Calculated properties

* reaction step from WCl6* and AlH2* to WCl5* and AlH2Cl* on the W(110) facet: harmonic transition-state theory on RPBE//rev-vdW-DF2 (remark: only an estimate, as no saddle converged) log10 of the forward rate constant in s⁻¹ at 200 °C, per site at unit coverages 9.3, log10 of the forward rate constant in s⁻¹ at 300 °C, per site at unit coverages 9.9, log10 of the forward rate constant in s⁻¹ at 400 °C, per site at unit coverages 10.3, log10 of the reverse rate coefficient in s⁻¹ per surface site at 300 °C, for unit coverages of the reacting species -20.4
* P42/nmc-phase HfO2 with 6.25% La and 3.12% Si cation substitution, compensated by vacancies on 1.56% of the O sites, zero stress, one Hf29La2SiO63 special quasirandom structure (SQS): r²SCAN+rVV10 (remark: the tetragonal cell is distorted, and is tetragonal only on average) effective number of nearest neighbors of La 7.6, average bond length of La 2.420 Å, effective number of nearest neighbors of Hf 6.5, average bond length of Hf 2.132 Å, effective number of nearest neighbors of Si 4.0, average bond length of Si 1.659 Å
* a-InGaZnO4 (low density, 5.53 g/cc), O atom (bonded to 3 In and 1 Ga; 2.74 Å from the defect) at an O vacancy (charge 0; the missing O was bonded to 2 In, 1 Ga and 1 Zn; nearest metals Zn at 1.5 Å, Ga at 1.6 Å, In at 2.3 Å, In at 2.6 Å and Zn at 3.8 Å): r2SCAN (remark: such values missed their lab check; a learned potential made the glass) ¹⁷O quadrupolar coupling constant C_Q -2.71 MHz, ηQ 0.35
* a free-standing (111) film of 5 cation layers cut from polar orthorhombic (Pca21) HfO2, polar axis c, with 1 × (3 O replaced by 2 N) on each face per 45 Å² cell: r²SCAN+rVV10 (remark: not checked against measurements) layer-averaged bond length for cation layer 1 (layer 1 at the positive polar face) 2.118 Å, layer-averaged bond length for cation layer 2 (layer 1 at the positive polar face) 2.115 Å, layer-averaged bond length for cation layer 3 (layer 1 at the positive polar face) 2.128 Å, layer-averaged bond length for cation layer 4 (layer 1 at the positive polar face) 2.128 Å, layer-averaged bond length for cation layer 5 (layer 1 at the positive polar face) 2.099 Å
* N_O in amorphous In-Ga-Zn-O (In:Ga:Zn = 1:3:2), where the removed O had bonds to Ga (1.85 Å), In (2.06 and 2.12 Å) and Zn (2.47 Å): r2SCAN (remark: a learned potential made the glass; not checked against measurements, and a related check on crystals missed; the RPA puts such levels lower in energy; one site in one model) trap depth Ec − Et (+/-) 1.11 eV
* otherwise H-passivated 4H-SiC(0001) surface with bilayer-high steps, reaction NH2* → NH2(g) (desorption of a radical) at a surface C atom at a step's edge, C-H at a neighbouring site, 2.62 nm² periodic surface cell: ωB97M-V//r²SCAN+rVV10 (remark: not checked against measurements) desorption energy 3.38 eV
* an extra Al atom in amorphous Ta3N5, charge +3, Fermi level at mid-gap, mean over cells' lowest sites: r2SCAN (remark: not checked against measurements; a learned potential made the glass) heat of solution relative to bulk Al -3.90 eV, solution energy relative to a free aluminum atom -7.48 eV
* gas-phase dissociation PdH(acac) → Pd(acac) + H, acac: acetylacetonato: PBE0-D3(BJ)//ωB97X-D3(BJ) (remark: not checked against measurements) ΔE_diss(0 K) 2.15 eV
* polar orthorhombic (Pca21) ZrO2 with In on 12.5% of the cation sites and Ta on 12.5% of the cation sites, stress-free, one quasi-random Zr24In4Ta4O64 cell: HSE06 on r²SCAN+rVV10 geometries (remark: not checked against measurements) theoretical energy gap (counting any defect levels) 5.20 eV
* gas-phase DI process e⁻ + BH3(OH2) → 2e⁻ + BH3⁺ + H2O: CCSD(T)//ωB97X-D3(BJ) (remark: not checked against measurements) thermochemical threshold at 0 K 12.42 eV
* clean Mo(110), ordered monolayer of the phosphonic acid C2H7O3P (R-PO(OH)2 → RPO3H* + ½ H2, R = ethyl), surface density 4.09 molecules per nm², 2 in each cell: optB88-vdW on rev-vdW-DF2 geometries (remark: not checked against measurements; noisy by about 0.05 eV) substrate work function before coating 4.85 eV
* adsorbed RuO4 on Ru(0001) with preadsorbed NH at 5.9 per nm², surface cell area 1.02 nm²: RPBE//rev-vdW-DF2 (remark: the same calculation in rev-vdW-DF2 missed its lab check on clean surfaces; an adsorbed state may be short-lived; it may split as it lands; a ligand has nearly left the adsorbed molecule) change in E_ads with respect to the pristine surface (positive = less strongly bound) 0.93 eV
* amorphous In-Ga-Zn-O (In:Ga:Zn = 1:1:4), Zn atom (bonded to 4 O at 1.94 to 2.05 Å), defect-free, melt-quenched sample 3: LAK on r²SCAN geometries (remark: such values missed their lab check; a learned potential made the glass) ⁶⁷Zn quadrupolar coupling constant C_Q -21.2 MHz
* heavily nitrogen-doped 3C-SiC (F-43m) with 0.926% carbon-site substitution (4.5×10²⁰ cm⁻³), periodic neutral impurities, r2SCAN lattice of the undoped host, spin-orbit coupling neglected: r2SCAN (remark: not checked against measurements) band velocity at EF normalised to the undoped value after correction for band folding by the dopant array 1, spectral weight of the band crossing EF after unfolding 95 %, nitrogen admixture in the band at the Fermi energy 0.9 %, contribution of the replaced host atom to the band at the Fermi surface before doping 0.3 %
* beta-Ga2O3, Hf-on-Ga substitution adjacent to a H interstitial, charge 0, at a 6-fold site of Ga, Cs symmetry, local vibrational mode: the highest of 3: HSE06 at r²SCAN's lattice ω_harm (80-site cell, 1 k-point) 1525 cm⁻¹
* reaction Ta(N(CH3)2)3(NH3)* → Ta(N(CH3)2)3* + NH3* on N-terminated ε-TaN(10-11): optB88-vdW//rev-vdW-DF2 (remark: the same calculation in rev-vdW-DF2 missed its lab check) transition-state energy relative to the adsorbed reactant 0.56 eV
* first intermediate in the aqueous cleavage of the Si-Si bond of Si(OH)3-SiH2OH (a cluster model of silicon) by HF2⁻, 3 further explicit waters, etchant at 1 mol/L, associative path; at this point: adduct: ωB97M-V/SMD//B3LYP-D4 bond order (Wiberg) of the Si–Si linkage to the departing fragment 0.84, intrinsic atomic orbital (IAO) charge on the Si center 1.53 e, IAO charge on the leaving Si 0.71 e, WBI(Si–F, new bond) 0.43
* an O vacancy near the interface of amorphous Al2O3 on amorphous InGaZn4O7, 0.2 Å into the amorphous InGaZn4O7 from interface 2, total charge 0, reaction: the O vacancy + H2 → 2 H on its cations: r2SCAN (remark: one path at one site in one model; not checked against measurements) initial-state energy relative to the isolated neutral site and gas-phase H2 0.31 eV, saddle-point energy relative to the neutral site and H2 at infinite separation 1.18 eV, energy of the final state with respect to the neutral site plus free H2 0.12 eV
* amorphous In-Ga-Zn-O (In:Ga:Zn = 1:3:6), O atom (neighbours Ga at 1.79 Å (which has 4 O), Zn at 1.96 Å (3 O), In at 2.14 Å (5 O); 2.43 Å from the defect) at interstitial H (charge -1; as H on metal; nearest metals Zn at 1.7 Å, In at 1.8 Å, In at 2.7 Å, Zn at 3.3 Å and In at 3.4 Å): HSE06 on r²SCAN geometries (remark: such values missed their lab check; a learned potential made the glass; usually not the lowest form at this charge) ¹⁷O quadrupolar coupling constant C_Q 5.30 MHz, ηQ 0.68
* bare NiAl(110), surface Al atom (bonded to 6 Ni and 3 Al, and to Cl of the adsorbate; 0.1 Å above the adsorbate-free surface's top heavy atom) beside intact adsorbed MoOCl4, coverage 1.08 per nm²: r²SCAN ΔSCF on r²SCAN+rVV10 geometries (remark: its lab check passed, but had no case like this; may be in another magnetic state; its calibration, in a metal, may not carry over; at best metastable, as a reacted form is lower) Al 2p3/2 binding energy (referenced to the Fermi level, calibrated to one measured line) 72.82 eV
* complex formation step [MoF5(H2O)]²⁻ + F⁻ ⇄ [MoF6]³⁻ + H2O in aqueous medium: ωB97M-V/SMD//B3LYP-D4 with no outer waters (remark: this method missed its lab check; the method's mean absolute error on like measurements is 8.1 log units) log stability constant (log₁₀ K) at 25 °C 8.2, standard reaction Gibbs energy at 25 °C -46.5 kJ mol⁻¹
* gas-phase dissociative ionization e⁻ + SiCl2(OMe2) → SiCl(OMe2)⁺ + Cl + 2 e⁻: B2GP-PLYP-D3(BJ)//ωB97X-D3(BJ) (remark: not checked against measurements) thermochemical threshold at 0 K 10.17 eV
* CH3F adsorbed on Mo/Si-terminated tetragonal MoSi2(110): RPBE//rev-vdW-DF2 (remark: the same calculation in rev-vdW-DF2 missed its lab check) energy of adsorption (negative = exothermic) 0.04 eV, formation energy (gas-phase references: CH4, HF, H2) 1.25 eV
* amorphous GaZnO_x (Ga/Zn = 1/2), Zn atom (bonded to 5 O; to 4 O without the defect; 3.21 Å from the defect) at interstitial H (charge -1; as a hydroxyl; nearest metals Ga at 2.3 Å, Ga at 2.5 Å, Ga at 2.6 Å, Zn at 3.1 Å and Zn at 3.1 Å): r2SCAN (remark: not checked against measurements; a learned potential made the glass; metals trap two of the electrons, and in HSE06 such forms are almost never as stable as charge +1; without the cell's charged background, about 0.2 eV higher per unit of positive charge; with the core hole its sign may differ) Zn 1s binding energy shift without final-state effects, relative to the Zn average in the defect-free film 0.21 eV, Zn 1s binding energy shift without final-state effects, relative to the same atom in the absence of the defect -0.08 eV
* gaseous IrCp(NCMe), name: (acetonitrile)(cyclopentadienyl)iridium: binary-encounter-Bethe (BEB) theory on Hartree-Fock orbitals with an ωB97M-V threshold (remark: not checked against measurements; Hartree-Fock's electronic state may differ from DFT's) maximum total electron ionization cross section σ_max 25.4 Å², incident electron energy at maximum ionization cross section 70 eV
* bare bixbyite In2O3(111), ligand transfer O* + CCl4 → O-CCl3* + Cl*, which hands Cl to a top In atom (originally bonded to 5 O), 1.78 nm² cell: HSE06-D3(BJ)//r²SCAN+rVV10 (remark: not checked against measurements; the ligand ends on another atom) energy of reaction, separated reactants to product -3.09 eV
* complex-formation step [Cd(HO2)(H2O)5]⁺ + HO2⁻ → [Cd(HO2)2(H2O)4] + H2O in aqueous medium, ligand, in any protonation state: peroxide: LC-ωPBE-D3(BJ)/SMD//B3LYP-D4 with no outer waters (remark: the same calculation in ωB97M-V/SMD missed its lab check; the method's mean absolute error on like measurements is 8.8 log units; a structure keeps a stray imaginary mode) log stability constant (log₁₀ K) at 25 °C 6.1
* substitutional Cu at a top-layer Al site of the Al/Rh-terminated RhAl(110) surface: rev-vdW-DF2 (remark: this method missed its lab check on pure metals) substitution energy of Cu for Al relative to bulk Cu and bulk Al 1.92 eV, segregation energy ΔE_seg referenced to a like site 4.3 Å beneath the surface (negative values favour this site) 0.08 eV
* gaseous SiCl2(OiPr), name: dichloro(isopropoxo)silicon: binary-encounter-Bethe (BEB) theory on Hartree-Fock orbitals with an ωB97M-V threshold (remark: not checked against measurements) total EI cross section (70 eV) 17.5 Å², total EI cross section (100 eV) 17.1 Å², total EI cross section (200 eV) 13.6 Å², total EI cross section (500 eV) 7.96 Å², total EI cross section (1000 eV) 4.82 Å²
* gaseous AsH2(tBu), name: (tert-butyl)arsine: ωB97M-V//ωB97X-D3(BJ) proportion of As 4p character in the vertically ionised molecular orbital 62 %, proportion of C 2p character in the vertically ionised molecular orbital 19 %, proportion of H 1s character in the vertically ionised molecular orbital 9 %, proportion of As 4s character in the vertically ionised molecular orbital 9 %, √⟨r²⟩ of the orbital emptied upon vertical ionization 1.9 Å
* amorphous InZnO_x (In/Zn = 1/3), O atom (neighbours Zn at 1.88 Å (which has 3 O), Zn at 2.06 Å (4 O), Zn at 2.06 Å (4 O), In at 2.19 Å (6 O)), defect-free, melt-quenched sample 4: r²SCAN ΔSCF (remark: not checked against measurements; a learned potential made the glass) O 1s core-level binding energy shift relative to the O average in the defect-free film 0.17 eV
* clean Ir(111), reaction H2 → H* + H*, 1.02 nm² periodic slab, gas held at 10 Pa: transition-state theory on r²SCAN+rVV10 (remark: this method missed its lab check on barriers; no saddle was found) log10 of the reaction probability at 250 °C 0.0